Computed values

According to r2SCAN+rVV10, the reaction H(g) + H* → H2(g) (abstraction by a radical) at a surface Ge atom on H-covered Ge(111) (A = 1.25 nm² per surface cell) (remark: this method missed its lab check on barriers; no saddle was found) has an activation barrier from the start of the path of 0.00 eV.
According to harmonic transition-state theory on RPBE//rev-vdW-DF2, the reaction CH3N(CH2)CH2CH2N(CH3)CH3* → CH3N(CH3)CH2CH2NCH3* + CH2* on Si-terminated CoSi2(111) has a base-10 logarithm of the forward reaction rate constant in s⁻¹ at 200 °C of 8.1, a base-10 logarithm of the forward reaction rate constant in s⁻¹ at 300 °C of 9.0, a base-10 logarithm of the forward reaction rate constant in s⁻¹ at 400 °C of 9.7 and a log10 k_b (s⁻¹ per site, unit coverages) at 300 °C of 3.0.
According to optB88-vdW//r2SCAN+rVV10, the reaction Et2S → C2H5S* + C2H5* (Et2S = diethyl sulfide) on bare W(110) (1.13 nm² cell) (remark: not checked against measurements) has a reaction energy before product desorption, relative to the separated reactants of -3.04 eV.
According to LAK on r2SCAN geometries, an O atom (bonded to 3 Ga; 3.01 Å from the defect) at interstitial H (charge -1; as a hydroxyl; nearest metals Ga at 2.4 Å, Ga at 2.7 Å, Ga at 2.8 Å, Ga at 2.9 Å and Ga at 3.1 Å) in amorphous-phase Ga2O3 (remark: such values missed their lab check; a learned potential made the glass; metals trap two of the electrons, and in HSE06 such forms are almost never as stable as charge +1) has a NQCC C_Q for ¹⁷O of 5.45 MHz.
At the LAK on r2SCAN geometries level, an O atom (bonded to 3 In; 3.07 Å from the defect) (the higher in coupling of 2 such) at interstitial H (charge -1; as H on metal; nearest metals In at 1.9 Å, In at 2.0 Å, Ga at 3.0 Å, In at 3.1 Å and In at 3.4 Å) in amorphous In-Ga oxide (In:Ga = 3:1) (remark: such values missed their lab check; a learned potential made the glass; usually not the lowest form at this charge; includes a lasting rearrangement of the glass) shows a NQCC C_Q for ¹⁷O of 5.08 MHz.
According to r2SCAN with semicore states, an O atom (bonded to 1 In, 1 Ga and 1 Zn at 1.92 to 2.10 Å) in amorphous-phase InGaZnO4 (undefected host, quenched structure no. 8) (remark: such values missed their lab check; a learned potential made the glass) has a NQCC C_Q for ¹⁷O of 3.99 MHz.
At the LAK on r2SCAN geometries level, an In atom (neighbours O at 2.12, 2.15, 2.16, 2.20, 2.25 and 2.49 Å; nearest metal Zn at 3.04 Å; 5.0 Å from the defect) at an O vacancy (charge +1; the missing O was bonded to 3 In; nearest metals In at 2.1 Å, In at 2.5 Å, In at 2.6 Å, In at 3.1 Å and In at 3.3 Å) in amorphous In-Zn-O with In:Zn = 5:1 (remark: not checked against measurements; a learned potential made the glass; it may ionize in a larger cell; the isotropic part lacks core polarization; this form is never the stable one in HSE06) shows a Fermi contact term for ¹¹⁵In of 91.0 MHz, a principal value of A(¹¹⁵In) with the smallest magnitude of 90.0 MHz, a ¹¹⁵In hyperfine coupling tensor principal component (intermediate in magnitude) of 90.0 MHz and a strongest principal hyperfine coupling to the indium-115 nucleus of 93.0 MHz.
According to GGA-PBEsol, ZB Ga0.75Sc0.25N containing 8.33% yttrium (cation basis) (fully relaxed, single Ga32Sc12Y4N48 SQS) (remark: not checked against measurements) has a ΔE vs. wurtzite (B4) of 64.4 meV per formula unit.
At the r2SCAN+rVV10 level, a free-standing HfO2 slab (parent phase: monoclinic P21/c, orientation: (011), cation layers: 6) (without adsorbed species) (remark: not checked against measurements; the k-mesh can miss a band edge) shows an ionization energy averaged over both surfaces of 6.33 eV, an E_vac − E_CBM averaged over both faces of 1.88 eV and a calculated band gap (counting any surface states) of 4.45 eV.
According to transition-state theory on ωB97M-V//r2SCAN+rVV10, the reaction O-H* + Ru(tmm)(CO)3 → O-Ru(CO)3(tmm·H)* (Ru(tmm)(CO)3 = tricarbonyl(trimethylenemethane)ruthenium) at a full inhibitor layer of (dimethylamino)trimethylsilane (bound by SiMe3(NMe2) + H* → SiC3H9* + C2H7N; 3.9 per nm²) on amorphous Ta2O5 surface with an OH density of 4.7 nm⁻² (1.27 nm² surface unit cell, gas-phase pressure of 10 Pa) (remark: not checked against measurements; a structure isn't fully relaxed; from a constrained structure, not a true saddle; one patch of a glass that a learned potential made; the slab has a lower form; with estimated vibrations) has a log10 of the rate constant from the adsorbed state in s⁻¹ at 250 °C of -44.8.
At the scalar-relativistic PBE0 level, a neutral Pd atom interacting with a neutral Ta atom in vacuum (ΔE = E_pair − ΣE_atom, lowest electronic state identified) (remark: not checked against measurements; lacks spin-orbit coupling, which matters here) shows a potential energy of interaction with the atoms 1.8 Å apart of 1.222 eV, a potential energy of interaction with the atoms 2 Å apart of -1.670 eV and a potential energy of interaction with the atoms 2.2 Å apart of -2.508 eV.
According to r2SCAN+rVV10//rev-vdW-DF2, CH3C(CH2)NH2 adsorbed on the Mo/N-terminated (001) surface of β-Mo2N (remark: the same calculation in rev-vdW-DF2 missed its lab check on binding energies) has a G_ads (harmonic), 10 Pa, 200 °C of -1.02 eV, a G_ads (harmonic), 10 Pa, 300 °C of -0.72 eV and a G_ads (harmonic), 10 Pa, 400 °C of -0.43 eV.
At the GGA-PBEsol level, the band of the C-H stretch of CH bonded to two C and Hf (8 modes per cell) at the reacting site after the step O-H* + Hf(MeCp)2Me(OMe) → O-Hf(MeCp)2(OMe)* + CH4 on α-cristobalite SiO2(101) with a single-silanol density of 4.9 nm⁻² (in-plane cell area of 1.6 nm²) (remark: such values missed their lab check in r2SCAN+rVV10; the product may have lower forms) shows an intensity-weighted mean harmonic frequency of 3135 cm-1.
According to rev-vdW-DF2, Ga_Al in CoAl(110) (Al/Co-terminated, site depth 2.1 Å) (remark: this method missed its lab check on pure metals; run without spin, though it may be magnetic) has a ΔE for host + GaH3(g) → host with Ga in place of one Al + 3/2 H2(g) + Al(s) of -0.91 eV and a segregation energy E_seg with respect to the same type of site at a depth of 4.1 Å (negative if this site is favoured) of -0.06 eV.
According to r2SCAN+rVV10, pseudomorphic Co on Rh(100) (3 monolayers) has an electronic work function (EWF) of 4.15 eV, a shortest distance between the first layer and substrate Rh atoms of 2.56 Å, a net Bader charge per atom of the first layer of 0.17 e, an abs(μ_spin) per atom (Hirshfeld, top layer) of 2.01 μ_B and a top-layer ε_d relative to E_F of -1.80 eV.
At the r2SCAN-D4/SMD//B3LYP-D4 level, the aqueous cleavage of the In-O bond of In(OH)2(H2O)-OSn(OH)3 (a cluster model of an oxide of In, Ga, Zn or Sn, such as IGZO or ITO) by water (3 further explicit waters, in pure water, hydrolysis) (remark: this method missed its lab check; includes the metal's uptake of water; the metal may hold too few waters; forms with a further bridge, which can be much lower, were left out) shows a Gibbs energy change ΔG for forming the prereaction complex from the separated reactants at 25 °C of -88.0 kJ mol⁻¹, a ΔG_TS relative to the free reactants for In–O bond scission at 25 °C of -58.4 kJ mol⁻¹ and a Gibbs free energy of the product complex relative to the separated reactants at 25 °C of -61.4 kJ mol⁻¹.